Formula & System & Method & Remark & Result \\
\hline
a Si vacancy near the interface of pseudomorphic Si0.5Ge0.5 on Si(001) & 4.8 Å into the Si from interface 1, at a site bonded to 4 Si & HISS & one site in one model; the same calculation in HSE06 missed its lab check & transition level above valence band of Si0.5Ge0.5 (0/-1) 0.36 eV; transition level above valence band of Si0.5Ge0.5 (-1/-2) 0.62 eV \\
interstitial H near the interface of SiO2 on Si0.5Ge0.5(001) strained to Si & 8.6 Å into the Si0.5Ge0.5 from interface 1, bonded to 1 Ge + 1 Si at charge +1, bonded to 1 Si at charge -1 & HSE06 & one site in one model; one charge is only metastable; includes a wider rearrangement of the stack; this method missed its lab check & transition level above valence band of Si0.5Ge0.5 (0/-1) -0.05 eV; transition level below conduction band of Si0.5Ge0.5 (0/-1) 0.79 eV; transition level above valence band of amorphous SiO2 (0/-1) 3.92 eV; transition level below conduction band of amorphous SiO2 (0/-1) 3.55 eV \\